We ran r2SCAN on Au4Ag4Mg [I4/mmm] and found that its field gradient Vzz (Au) is 4.24 ×10²¹ V/m², its field gradient's asymmetry (Au) is 0.54, its quadrupole coupling size (Au) is 56.1 MHz and its highest NQR line (Au) is 29.4 MHz.
We ran r²SCAN + SOC on Pt6RhNi [P4/mmm] and found that its magnetic anisotropy constant is -3.53 MJ/m³ and its magnetic anisotropy energy is -1.3 meV per magnetic atom.
When PtAu5 [C2/m] is calculated with r2SCAN, the field gradient Vzz (Pt) is -4.29 ×10²¹ V/m² and the field gradient's asymmetry (Pt) is 0.25.
We ran r2SCAN on PtRh2Mg6 [P42/mnm] and found that its field gradient Vzz (Pt) is 6.53 ×10²¹ V/m² and its field gradient's asymmetry (Pt) is 0.34.
We ran HSE06 + SOC on SnSe3 [P21/m] and found that its undoped Seebeck coefficient (best conducting, 600 K) is -7 μV/K and its undoped Seebeck coefficient (best conducting, 900 K) is -9 μV/K.
We ran r2SCAN on InMg2Ba5 [Pbam] and found that its quadrupole coupling size (In) is 106 MHz and its highest NQR line (In) is 17.6 MHz.
When FeCuSr2O3S [P4/nmm] is calculated with r²SCAN + SOC, the magnetic anisotropy constant is -0.20 MJ/m³ and the magnetic anisotropy energy is -0.15 meV per magnetic atom.
When recoil-free γ-ray resonance absorption by gold-197 in AuPd4Sb [C2/m] is calculated with r2SCAN, the quadrupole splitting (Au) is 1.74 mm/s, the field gradient Vzz (Au) is 15.9 ×10²¹ V/m² and the field gradient's asymmetry (Au) is 0.44.